Calculated properties

amorphous InGaO_x (In/Ga = 3/1), In atom (neighbours O at 2.07, 2.10, 2.11, 2.19 and 2.23 Å; nearest metal In at 3.22 Å; 2.44 Å from the defect) at interstitial H (charge +1; as a hydroxyl; nearest metals In at 2.4 Å, Ga at 2.6 Å, In at 2.7 Å, In at 2.9 Å and Ga at 3.2 Å); HSE06 ΔSCF on r²SCAN geometries (remark: not checked against measurements; a learned potential made the glass; without the cell's charged background, about 0.2 eV higher per unit of positive charge); core-electron binding energy shift ΔCEBE of In 3d from the In mean in the defect-free film 0.71 eV
Ni₃Al (space group Pm3̄m, no. 221), B bound to the Ni vacancy, B next to 5 Ni; PBEsol on rescaled r²SCAN geometries (remark: not checked against measurements; run without spin, though r2SCAN would give the crystal moments); Eb of interstitial B to the vacancy (no ZPE, Eb > 0 for attraction) 0.40 eV; B–vacancy binding energy (relative to interstitial B, positive for attraction, with r2SCAN ZPE correction) 0.42 eV
Ir(acac)(CO)2 adsorbed on Al/Ir-terminated IrAl(110), acac: acetylacetonate; rev-vdW-DF2; zero-point energy change on adsorption (ΔZPE) -0.02 eV; net atoms-in-molecules (AIM) charge of the adsorbate -0.77 e; ΔΦ upon adsorption (1 adsorbate per 1.79 nm²) -0.39 eV; upper end of the adsorbate's harmonic vibrational spectrum 3116 cm^-1
gas-phase ion-pair formation e⁻ + BMe(OH)2 → B(OH)2⁺ + CH3⁻ + e⁻; CCSD(T)//ωB97X-D3(BJ) (remark: not checked against measurements); thermodynamic energy threshold E_thr at 0 K 11.23 eV
polar orthorhombic (Pca21) ZrO2 with Sc on 6.25% of the cation sites and compensating vacancies on 1.56% of the O sites, (111) film at +1% biaxial strain, one quasi-random Zr30Sc2O63 cell; r2SCAN (remark: not checked against measurements); cell length a 5.296 Å; b lattice parameter 5.086 Å; unit-cell edge c 5.129 Å
reaction Hf(N(CH3)2)3(NH2)* → Hf(N(CH3)2)3* + NH2* on Hf/N-terminated HfN(100); rev-vdW-DF2 (remark: this method puts whole depositions too far uphill; the program warned about an electronic state); reaction energy with each species adsorbed separately 0.87 eV
TiPdGe (space group Pnma, no. 62), r2SCAN structure, axes b < a < c; HSE06 (remark: its Fermi surface is small, so slight doping could change this greatly; this method found a gap on its coarse mesh, which may be false); ballistic conductance per unit area across the (111) plane 0.0350 ×10¹⁵ S/m²
gas-phase reaction Ru(CO)4(py) → Ru(CO)3(py) + CO, py: pyridine; ωB97M-V//PBE0-D3(BJ) (remark: this method missed its lab check); bond dissociation enthalpy (BDE) at 298 K 108.8 kJ/mol; ΔG_rxn at 298 K and 1 bar 64 kJ/mol; ΔG_rxn at 500 K and 1 bar 33 kJ/mol; ΔG_rxn at 700 K and 1 bar 2 kJ/mol
LuSi (space group Cmcm, no. 63); RPBE + defect scattering theory (remark: not checked against measurements; this defect holds the excess only below a site fraction of about 4e-10 at 400 °C); residual resistivity per at.% excess Si in the dilute limit, with Lu vacancies as the compensating defect 82.0 uOhm cm
the gas-phase ligand exchange TaBr5 + SiCl4 → TaBr4Cl + SiBrCl3; PBE0-D3(BJ)//ωB97X-D3(BJ) (remark: not checked against measurements); activation enthalpy ΔH‡ at 298 K for the singlet pathway from isolated reactants 83.4 kJ/mol
anion dissociation (IrO₂F⁻ → IrO₂⁻ + F, gas phase); ωB97M-V//ωB97X-D3(BJ) (remark: not checked against measurements); 0 K dissociation energy 3.21 eV
clean NiAl(110) slab, surface Ni atom (bonded to 6 Al and 3 Ni, and to S of the adsorbate; 0.1 Å below the adsorbate-free surface's top heavy atom; one of 2 alike) beside reacted COS (split into CO (on Ni) and S (on Al and Ni)), coverage 1.08 per nm²; r²SCAN on r²SCAN+rVV10 geometries (remark: other products may be lower); ground-state partial charge on Ni from Bader analysis -1.38 e; Bader charge of Ni with the core hole (hole charge included) -0.65 e
H-capped Si(111) (one H per first-layer Si) functionalized with 7.8 F per nm² by displacement of H, recoil ejection of SiF from the surface, kick along the outward normal to the group SiF as a whole, which has 3 Si-Si bonds to the surface and whose Si lies 1.61 Å below the highest atom, 1.15 nm² cell at 0 K; PBEsol on r²SCAN geometries (remark: the same calculation in r2SCAN missed its lab check on differences between elements' cohesive energies); unrelaxed removal energy of neutral SiF (all atoms fixed) 5.89 eV
InGaZnO₄ (amorphous, quench rate = 3 K/ps), In atom (bonded to 6 O at 2.08 to 2.34 Å), defect-free, quenched sample 7; HSE06 on r²SCAN geometries (remark: such values missed their lab check, which had only other elements; a learned potential made the glass); QCC C_Q for In-115 -238 MHz
aqueous-phase Si–N bond cleavage by H2O in the silicon nitride model cluster Si(NH₂)₂F-NHSiH₃, 2 further explicit waters, in pure water, associative path; ωB97M-V/SMD//B3LYP-D4 (remark: this method missed its lab check); free energy of the pre-reaction complex with respect to the isolated reactants at 25 °C 18.2 kJ/mol; ΔG_TS1 relative to the sum of the isolated reactants (Si–O bond making, T = 25 °C) 40.2 kJ/mol; Gibbs free energy of the first intermediate (adduct) relative to the separated reactants at 25 °C 39.2 kJ/mol; relative Gibbs energy of TS2 (3 H transfers, 25 °C, separated reactants = 0) 67.5 kJ/mol; relative free energy at 25 °C of the adduct formed as the second intermediate, with the sum of the isolated reactants set to zero -26.7 kJ/mol; G(INT3, adduct) − G(separated reactants) at 25 °C 34.3 kJ/mol
substitutional C at the Ru site 4.3 Å below the Al-terminated RuAl(100) surface, C relaxes off the site; RPBE on rescaled rev-vdW-DF2 geometries (remark: the same calculation in rev-vdW-DF2 missed its lab check on pure metals); substitution energy of C for Ru (C referenced to gas-phase CH₄ minus 2 H₂, Ru to solid Ru) 4.16 eV